DFT results

compound  symmetry  theory  calculated band gap [eV]
Hf₂Mg  C2/m, no. 12  r²SCAN  0.0